clean Co(0001) surface, surface Co atom (bonded to 9 Co, and to Si of the adsorbate; 0.1 Å below the adsorbate-free surface's top heavy atom; one of 3 alike) beside reacted SiBr4 (split into BrSi (on Co) and 3 × Br (on Co)), surface coverage 1.19 nm⁻² / PBEsol ΔSCF on r2SCAN+rVV10 geometries (remark: its lab check passed, but had no case like this; its calibration, in a metal, may not carry over; other products may be lower; about the mean of a spin-split line) / core-level Co 2p3/2 binding energy (from the Fermi level, calibrated to one measured line) 778.30 eV